Al/Co-terminated CoAl(110) with adsorbed Co(CH2CHCH2)(CO)2 by optB88-vdW//rev-vdW-DF2 (remark: the same calculation in rev-vdW-DF2 missed its lab check) → formation energy relative to Co(s), CH4(g), H2O(g) and H2(g) 4.32 eV
Ru/RuAl(100) (adatom, Al-terminated surface, preadsorbed O at 14.0 nm⁻²), slab cell with a surface area of 1.07 nm² by RPBE//rev-vdW-DF2 (remark: the same calculation in rev-vdW-DF2 missed its lab check on clean surfaces; the surface itself rearranges; an adsorbed atom has sunk below the surface; an adsorbed state may be short-lived; the layer has a lower arrangement that the search missed; may include a further rebuilding of the surface) → formation energy referenced to solid Ru 0.88 eV, change in E_ads with respect to the pristine surface (positive = less strongly bound) -0.23 eV